First-principles data

At the r2SCAN level, v_Ru× in YRuIrSi2 (I-4m2) (periodic cell with 25 atoms) shows an electronic DOS in a window of about ±0.4 eV centered on the Fermi energy of 0.376 states/eV per atom.
According to vdW-DF-cx, v_Ta× (site 1 of 2) in Zr3Ta2AlC2 (P3m1) (periodic cell with 32 atoms) has an electronic DOS in a window of about ±0.4 eV centered on the Fermi energy of 0.603 states/eV per atom.
According to r2SCAN+D3(BJ), Ta2Ti3Nb4 (Fmmm) has an electronic DOS in a window of about ±0.4 eV centered on the Fermi energy of 1.500 states/eV per atom.
At the r2SCAN level, WMo2Ru5 (Fmm2) shows an electronic DOS in a window of about ±0.4 eV centered on the Fermi energy of 0.792 states/eV per atom, a Voigt–Reuss–Hill shear modulus of 147.7 GPa, a Young's modulus E in the Hill approximation of 382.4 GPa, a Poisson's ratio (Hill) of 0.295, a longitudinal wave velocity of the polycrystalline aggregate of 6.303 km s⁻¹ and an isotropic aggregate V_S of 3.400 km s⁻¹.
At the HSE12s level, La_Ir× (site 3 of 3) in La2Ir4RhGe3 (P-4m2) (periodic cell with 30 atoms) shows an electronic DOS in a window of about ±0.4 eV centered on the Fermi energy of 0.432 states/eV per atom.
At the HSE06 level, Ge_C (site 7 of 8) in W3Si5C8 (Pm) (1-in-16 replacement) shows an electronic DOS in a window of about ±0.4 eV centered on the Fermi energy of 0.212 states/eV per atom.
According to optB88-vdW, La8Ge5As (I-4) has an electronic DOS in a window of about ±0.4 eV centered on the Fermi energy of 0.684 states/eV per atom.
At the HSEsol level, v_Bi× (site 1 of 3) in RhAu2Bi4 (C2/m) (periodic cell with 28 atoms) shows an electronic DOS in a window of about ±0.4 eV centered on the Fermi energy of 0.435 states/eV per atom.
According to PBEsol, TiMo2Ge6 (C222) has an electronic DOS in a window of about ±0.4 eV centered on the Fermi energy of 0.406 states/eV per atom.
According to r2SCAN-L, Se substituting for Te in SnSTe (I41md) (1 in 8) has an electronic DOS in a window of about ±0.4 eV centered on the Fermi energy of 0.300 states/eV per atom.
At the mBEEF level, a neutral Zr-on-Hf antisite (site 1 of 2) in Al4Hf2ZrC6 (R3m) (52-atom cell) shows an electronic DOS in a window of about ±0.4 eV centered on the Fermi energy of 0.119 states/eV per atom.
According to r2SCAN, Ca_Sr (3-fold site) in Sr5Pt2Sn (I4/mcm) (10% Ca substitution) has an electronic DOS in a window of about ±0.4 eV centered on the Fermi energy of 0.530 states/eV per atom.
According to LDA, Al_i× in LaInAl (P31m) (periodic cell with 27 atoms) (remark: doubtful: the cells may differ in a second way, such as a distortion that only some of them made, so their differences needn't come from the stated change) has an electronic DOS in a window of about ±0.4 eV centered on the Fermi energy of 0.476 states/eV per atom.
According to optB88-vdW, Pd4AuCu3 (P4/mmm) has an electronic DOS in a window of about ±0.4 eV centered on the Fermi energy of 0.831 states/eV per atom.
At the r2SCAN+rVV10 level, Ca2MgRh3 (P6_3/mmc) shows an electronic DOS in a window of about ±0.4 eV centered on the Fermi energy of 0.779 states/eV per atom.
According to HISS, Bi_S in a sheet of TaS2 (1-in-24 replacement) (remark: doubtful: the cells may differ in a second way, such as a distortion that only some of them made, so their differences needn't come from the stated change) has an electronic DOS in a window of about ±0.4 eV centered on the Fermi energy of 0.190 states/eV per atom.
According to r2SCAN, In_Ag (6-fold site) in Zr3Ag3S8 (R-3m) (1-in-6 replacement) has an electronic DOS in a window of about ±0.4 eV centered on the Fermi energy of 0.042 states/eV per atom.
At the MS-PBEl level, Ni_i× in La2Ni3Zn5 (P-4m2) (periodic cell with 30 atoms) shows an electronic DOS in a window of about ±0.4 eV centered on the Fermi energy of 0.635 states/eV per atom.
According to PBEsol, a neutral Sr vacancy (9-fold site) in Sr2LaCoMnO7 (I4mm) (48-atom cell) has an electronic DOS in a window of about ±0.4 eV centered on the Fermi energy of 0.419 states/eV per atom and a highest spin moment of any atom of 2.436 μ_B.
According to HSE06, Ba3SrAg (Pm-3m) has an electronic DOS in a window of about ±0.4 eV centered on the Fermi energy of 1.033 states/eV per atom.
At the HISS level, a neutral H interstitial in Ir2RhGa4 (I4/mmm) (28-atom cell) shows an electronic DOS in a window of about ±0.4 eV centered on the Fermi energy of 0.286 states/eV per atom.
At the M06-SX level, Ga_W in WRh3 (P6_3/mmc) (25% Ga substitution) shows an electronic DOS in a window of about ±0.4 eV centered on the Fermi energy of 0.445 states/eV per atom.
According to mBEEF, Ta substituting for Sc in Mg2ScZn (I4/mmm) (1 in 10) has an electronic DOS in a window of about ±0.4 eV centered on the Fermi energy of 0.451 states/eV per atom.
At the PBEsol level, FeZrF6 (Fm-3m) shows an electronic DOS in a window of about ±0.4 eV centered on the Fermi energy of 0.502 states/eV per atom, a spin polarization ratio near the Fermi energy of -100 % and a highest spin moment of any atom of 3.562 μ_B.